First-principles data

Compound; Symmetry; Theory; Result
Sr6Si2NH; P4/m, tetragonal; r2SCAN; volume per atom 27.2 Å3/atom
InGaBr2; Pmma, orthorhombic; DD-RSH-CAM with spin-orbit coupling; calculated energy band gap 1.38 eV